First-principles data

Calculations on the gas-phase abstraction MoO2Br2 + GeH3 → MoO2Br + GeH3Br with collision-limit rate theory on PW6B95-D3(BJ)//ωB97X-D3(BJ) (remark: not checked against measurements; no saddle was found, and the real rate may be far lower) yield an upper limit to log₁₀ k at 100 °C (high-pressure limit, k in cm³ molecule⁻¹ s⁻¹) of -9.6, an upper limit to log₁₀ k at 200 °C (high-pressure limit, k in cm³ molecule⁻¹ s⁻¹) of -9.5, an upper limit to log₁₀ k at 300 °C (high-pressure limit, k in cm³ molecule⁻¹ s⁻¹) of -9.5 and an upper limit to log₁₀ k at 400 °C (high-pressure limit, k in cm³ molecule⁻¹ s⁻¹) of -9.5.
Calculations on the gas-phase ligand exchange Al(CH3)2Cl + Al(N(CH3)2)3 → Al(N(CH3)2)(CH3)2 + Al(N(CH3)2)2Cl with collision theory for hard spheres 5 Å across (remark: not checked against measurements; no saddle was found, and the real rate may be far lower; the pair may be trapped as a complex) yield an upper limit to log₁₀ k at 100 °C (high-pressure limit, k in cm³ molecule⁻¹ s⁻¹) of -9.6, an upper limit to log₁₀ k at 200 °C (high-pressure limit, k in cm³ molecule⁻¹ s⁻¹) of -9.5, an upper limit to log₁₀ k at 300 °C (high-pressure limit, k in cm³ molecule⁻¹ s⁻¹) of -9.5 and an upper limit to log₁₀ k at 400 °C (high-pressure limit, k in cm³ molecule⁻¹ s⁻¹) of -9.5.
Calculations on the reaction of AlCl₃ with CH₃SH to form Al(CH₃S)Cl₂ and HCl in the gas phase with collision-limit rate theory on ωB97M-V//ωB97X-D3(BJ) (remark: this method missed its lab check on rates; no saddle was found, and the real rate may be far lower) yield an upper limit to log₁₀ k at 100 °C (high-pressure limit, k in cm³ molecule⁻¹ s⁻¹) of -16.3, an upper limit to log₁₀ k at 200 °C (high-pressure limit, k in cm³ molecule⁻¹ s⁻¹) of -14.9, an upper limit to log₁₀ k at 300 °C (high-pressure limit, k in cm³ molecule⁻¹ s⁻¹) of -14.0 and an upper limit to log₁₀ k at 400 °C (high-pressure limit, k in cm³ molecule⁻¹ s⁻¹) of -13.4.
Calculations on the gas-phase ligand exchange Ni(CH2CHCH2)Cp + Ga(CH3)3 → Ni(CH3)Cp + Ga(CH2CHCH2)(CH3)2 with collision-limit rate theory on PW6B95-D3(BJ)//ωB97X-D3(BJ) (remark: not checked against measurements; no saddle was found, and the real rate may be far lower; part of the path wasn't followed, so the barrier may be higher; one step's saddle wasn't found in DFT; needs a change of spin, so may be far slower) yield a base-10 logarithm of an upper bound to the singlet-path bimolecular rate constant in cm³ molecule⁻¹ s⁻¹ at 100 °C in the high-pressure limit of -21.9, a base-10 logarithm of an upper bound to the singlet-path bimolecular rate constant in cm³ molecule⁻¹ s⁻¹ at 200 °C in the high-pressure limit of -18.7, a base-10 logarithm of an upper bound to the singlet-path bimolecular rate constant in cm³ molecule⁻¹ s⁻¹ at 300 °C in the high-pressure limit of -16.7 and a base-10 logarithm of an upper bound to the singlet-path bimolecular rate constant in cm³ molecule⁻¹ s⁻¹ at 400 °C in the high-pressure limit of -15.2.
Calculations on the gas-phase ligand exchange Hf(CH3)2F2 + Al(CH3)3 → Hf(CH3)3F + Al(CH3)2F with collision-limit rate theory on PBE0-D3(BJ)//ωB97X-D3(BJ) (remark: not checked against measurements; no saddle was found, and the real rate may be far lower) yield an upper limit to log₁₀ k at 100 °C (high-pressure limit, k in cm³ molecule⁻¹ s⁻¹) of -13.5, an upper limit to log₁₀ k at 200 °C (high-pressure limit, k in cm³ molecule⁻¹ s⁻¹) of -12.4, an upper limit to log₁₀ k at 300 °C (high-pressure limit, k in cm³ molecule⁻¹ s⁻¹) of -11.7 and an upper limit to log₁₀ k at 400 °C (high-pressure limit, k in cm³ molecule⁻¹ s⁻¹) of -11.2.
Calculations on the insertion reaction TaBr₅ + SiHCl → Ta(SiHBrCl)Br₄ in the gas phase with collision theory for hard spheres 5 Å across (remark: not checked against measurements; no saddle was found, and the real rate may be far lower; may be far slower at low pressure) yield an upper limit to log₁₀ k at 100 °C (high-pressure limit, k in cm³ molecule⁻¹ s⁻¹) of -9.5, an upper limit to log₁₀ k at 200 °C (high-pressure limit, k in cm³ molecule⁻¹ s⁻¹) of -9.5, an upper limit to log₁₀ k at 300 °C (high-pressure limit, k in cm³ molecule⁻¹ s⁻¹) of -9.4 and an upper limit to log₁₀ k at 400 °C (high-pressure limit, k in cm³ molecule⁻¹ s⁻¹) of -9.4.
With collision-limit rate theory on CCSD(T)//ωB97X-D3(BJ), we obtain for MoH₃Cl + AlH₃ → MoH₄ + AlH₂Cl (gas-phase ligand exchange) (remark: not checked against measurements; no saddle was found, and the real rate may be far lower; the pair may be trapped as a complex) an upper limit to log₁₀ k at 100 °C (high-pressure limit, k in cm³ molecule⁻¹ s⁻¹) of -9.7, an upper limit to log₁₀ k at 200 °C (high-pressure limit, k in cm³ molecule⁻¹ s⁻¹) of -9.6, an upper limit to log₁₀ k at 300 °C (high-pressure limit, k in cm³ molecule⁻¹ s⁻¹) of -9.6 and an upper limit to log₁₀ k at 400 °C (high-pressure limit, k in cm³ molecule⁻¹ s⁻¹) of -9.6.